The Ti_{Hf} defect in zircon-type hafnium(IV) silicate (charge +1, spin 1/2, about C1 symmetry, nucleus: O with 1 Si at 1.61 Å, 1 Hf at 2.21 Å and 1 Ti at 2.23 Å, 2.5 Å from the atom with the most spin) was studied in hybrid DFT (HSE06), where its isotropic hyperfine parameter a for ¹⁷O equals -5.57 MHz, its A_dip(¹⁷O) (A∥ = A_iso + 2A_dip) equals -9.18 MHz, its oxygen-17 quadrupole coupling constant (QCC) equals 4.46 MHz, its asymmetry parameter η equals 0.23, its spin density integrated over the atom's Voronoi cell equals 0.051 electrons and its spin-up minus spin-down s occupation in the atom's PAW sphere equals 0.001 electrons.
A nearest-neighbor Oᵢ–Ge_{Zr} pair in baddeleyite (zirconium(IV) oxide) (charge +1, spin 1/2, about C1 symmetry, nucleus: O with 1 Ge at 1.86 Å and 2 Zr at 2.08 to 2.19 Å, 3.33 Å from the atom with the most spin) was studied in DD-PBE0 on HSE06 geometries, where its isotropic hyperfine parameter a for ¹⁷O equals -9.34 MHz, its A_dip(¹⁷O) (A∥ = A_iso + 2A_dip) equals -7.52 MHz, its oxygen-17 quadrupole coupling constant (QCC) equals -4.08 MHz and its spin density integrated over the atom's Voronoi cell equals 0.042 electrons.
Within hybrid DFT (HSE06), a nearest-neighbor Hᵢ–Hᵢ pair in cubic yttrium sesquioxide in No. 206 (charge +1, spin 1/2, about C1 symmetry, nucleus: O with 4 Y at 2.21 to 2.33 Å, 2.55 Å from the atom with the most spin) (remark: this charge is never the stable one) is found to have an isotropic hyperfine parameter a for ¹⁷O of -11.7 MHz, an A_dip(¹⁷O) (A∥ = A_iso + 2A_dip) of -8.65 MHz, an oxygen-17 quadrupole coupling constant (QCC) of -0.81 MHz, an asymmetry parameter η of 0.76, a spin density integrated over the atom's Voronoi cell of 0.049 electrons and a spin-up minus spin-down s occupation in the atom's PAW sphere of 0.002 electrons.
Within PBEsol on HSE06 geometries, the Zr_{Mg} defect in MgO (magnesium monoxide) in No. 225 (charge 0, spin 1, about D4h symmetry, nucleus: O with 5 Mg at 2.02 to 2.14 Å and 1 Zr at 2.21 Å, 2.21 Å from the atom with the most spin, mean of 4 alike) (remark: a mean over unlike nuclei or directions) is found to have an isotropic hyperfine parameter a for ¹⁷O of -3.40 MHz, an A_dip(¹⁷O) (A∥ = A_iso + 2A_dip) of -3.16 MHz, an oxygen-17 quadrupole coupling constant (QCC) of -0.97 MHz and a spin density integrated over the atom's Voronoi cell of 0.062 electrons.
The Cr_{Al} defect in α-aluminum(III) oxide (charge +2, spin 1/2, about C1 symmetry, nucleus: O with 1 Cr at 1.68 Å and 3 Al at 1.99 to 2.23 Å, 1.68 Å from the atom with the most spin) was studied in PBEsol on HSE06 geometries, where its isotropic hyperfine parameter a for ¹⁷O equals 4.23 MHz, its A_dip(¹⁷O) (A∥ = A_iso + 2A_dip) equals 3.51 MHz and its spin density integrated over the atom's Voronoi cell equals -0.055 electrons.
A nearest-neighbor S_{O}–C_{Si} pair in alpha-quartz silicon(IV) oxide (charge +1, spin 1/2, about C1 symmetry, nucleus: O with 2 Si at 1.61 Å, 3.17 Å from the atom with the most spin) was studied in hybrid DFT (HSE06), where its isotropic hyperfine parameter a for ¹⁷O equals -7.75 MHz, its A_dip(¹⁷O) (A∥ = A_iso + 2A_dip) equals -2.24 MHz, its oxygen-17 quadrupole coupling constant (QCC) equals -5.35 MHz, its asymmetry parameter η equals 0.21, its spin density integrated over the atom's Voronoi cell equals 0.018 electrons and its spin-up minus spin-down s occupation in the atom's PAW sphere equals 0.001 electrons.
Ba on Hf's site next to W on Hf's site in monoclinic HfO2 in P21/c (charge -1, spin 1/2, about C1 symmetry, nucleus: O with 1 W at 1.92 Å and 2 Hf at 2.09 to 2.19 Å, 1.92 Å from the atom with the most spin) was studied in hybrid DFT (HSE06), where its isotropic hyperfine parameter a for ¹⁷O equals -3.38 MHz, its A_dip(¹⁷O) (A∥ = A_iso + 2A_dip) equals -9.49 MHz, its oxygen-17 quadrupole coupling constant (QCC) equals -2.15 MHz, its asymmetry parameter η equals 0.35, its spin density integrated over the atom's Voronoi cell equals 0.064 electrons and its l = 1 component of the spin population in the atom's PAW sphere equals 0.028 electrons.
Within PBEsol on HSE06 geometries, a nearest-neighbor Sr_{Hf}–La_{Zr} pair in ordered Hf₀.₅Zr₀.₅O₂ in No. 7 (polar orthorhombic phase, Hf and Zr in alternate (001) planes, charge 0, spin 1/2, about C1 symmetry, nucleus: O with 2 Zr at 2.06 to 2.13 Å and 1 Hf at 2.15 Å, 2.75 Å from the atom with the most spin) (remark: the defect's images may have set the spin's place) is found to have an isotropic hyperfine parameter a for ¹⁷O of -3.03 MHz, an A_dip(¹⁷O) (A∥ = A_iso + 2A_dip) of -6.87 MHz, an oxygen-17 quadrupole coupling constant (QCC) of 0.83 MHz and a spin density integrated over the atom's Voronoi cell of 0.043 electrons.
Within DD-PBE0 on HSE06 geometries, the Ni_{Sn} defect in rutile tin(IV) oxide in No. 136 (charge -1, spin 3/2, about D2h symmetry, nucleus: O with 1 Ni at 2.03 Å and 2 Sn at 2.03 to 2.04 Å, 2.03 Å from the atom with the most spin, mean of 4 alike) (remark: the ground state is unsure) is found to have an isotropic hyperfine parameter a for ¹⁷O of -20.4 MHz, an A_dip(¹⁷O) (A∥ = A_iso + 2A_dip) of -5.76 MHz, an oxygen-17 quadrupole coupling constant (QCC) of 6.57 MHz and a spin density integrated over the atom's Voronoi cell of 0.114 electrons.
Within PBEsol on HSE06 geometries, a nearest-neighbor Y_{La}–Y_{La} pair in A-lanthanum sesquioxide (charge -1, spin 1/2, about C1 symmetry, nucleus: O with 1 Y at 2.27 Å and 3 La at 2.33 to 2.46 Å, 4.62 Å from the atom with the most spin) (remark: the defect's images may have set the spin's place) is found to have an isotropic hyperfine parameter a for ¹⁷O of -0.48 MHz, an A_dip(¹⁷O) (A∥ = A_iso + 2A_dip) of -2.47 MHz, an oxygen-17 quadrupole coupling constant (QCC) of 0.77 MHz and a spin density integrated over the atom's Voronoi cell of 0.047 electrons.
Au on Ga's site in beta-Ga2O3 in C2/m (charge -1, spin 1/2, on the Ga site with 6 O at a mean 2.00 Å, about C1 symmetry, nucleus: O with 3 Ga at 1.85 to 2.08 Å and 1 Au at 2.17 Å, 2.17 Å from the atom with the most spin) was studied in r2SCAN on HSE06 geometries (remark: in a test radical the isotropic part was over 25% off the all-electron value), where its isotropic hyperfine parameter a for ¹⁷O equals -66.0 MHz and its A_dip(¹⁷O) (A∥ = A_iso + 2A_dip) equals -18.3 MHz.
The P_{O} defect in bixbyite diindium trioxide (charge +2, spin 1/2, about C1 symmetry, nucleus: O with 1 P at 1.61 Å and 2 In at 2.25 to 2.26 Å, 1.61 Å from the atom with the most spin) was studied in r2SCAN on HSE06 geometries (remark: this charge is never the stable one; in a test radical the isotropic part was over 25% off the all-electron value), where its isotropic hyperfine parameter a for ¹⁷O equals -18.9 MHz and its A_dip(¹⁷O) (A∥ = A_iso + 2A_dip) equals -17.8 MHz.